First-principles data

Q: What does HSE03 give for Ba2CuAg3O4 (C2/m) (remark: doubtful: it includes the strain energy of another functional's geometry)?
A: The energy of mixing from BaAg2O2 and BaCu2O2 in the I41/amd structure is -2.475 meV/atom.

Task: estimate the r2SCAN+rVV10 result for BaCuAgO2 (C2/c) (remark: doubtful: it includes the strain energy of another functional's geometry).
Answer: energy of mixing from BaAg2O2 and BaCu2O2 in the I41/amd structure -10.67 meV/atom